First-principles data

Mg2Na3NpO6 (space group C2/m, No. 12)
functional: r²SCAN+U
on-site magnetic moment m_Np: 1.85 μB

SrIrO3 (space group R-3c)
functional: DFT (r2SCAN)
reflectance (λ = 450 nm): 30 %
reflectance (λ = 550 nm): 31 %
reflectance (λ = 633 nm): 34 %
reflectance (λ = 650 nm): 34 %